{"compound": "Ag4CdGe2S7", "space_group": "Cc", "system": "Br substituting for S (site 6 of 7), 1 in 14", "method": "DFT-PBEsol", "ΔE_sub [eV]": 0.4}
{"compound": "tetragonal Hf2Sb", "space_group": "I4/mmm", "system": "Cd(Sb) center, 1 in 16", "method": "optB88-vdW", "remark": "doubtful: it includes the strain energy of another functional's geometry", "ΔE_sub [eV]": 1.0}